DFT results

Compound & Space group & Case & observed & Theory & Result \\
\hline
HgZnSe2 & P63mc & - & - & DFT-PBE & wavenumber of the lowest-lying optical phonon at the Brillouin zone centre (negative if imaginary) 20.68 cm-1 \\
CuAu-ordered GaAs$_{0.5}$Sb$_{0.5}$ & - & - & - & PET-OMat-S (machine-learned potential) & incompressibility 51 GPa \\
rutile NbO$_{2}$ & - & - & NbO2 (tetragonal, I41/a): Poisson's ratio = 0.319 (296 K, Hill average from single-crystal constants, ultrasonic pulse) & SevenNet-0 (machine-learned potential) & elastic tensor component C$_{44}$ 59.50 GPa; isotropic Poisson ratio (VRH) 0.360 \\
cubic Ca$_{2}$SnZrO$_{6}$ & Fm$\bar{3}$m, No. 225 & at p = 20 GPa & - & PBE0@PBE & theoretical smallest valence-to-conduction band gap at the same k-point 6.971 eV \\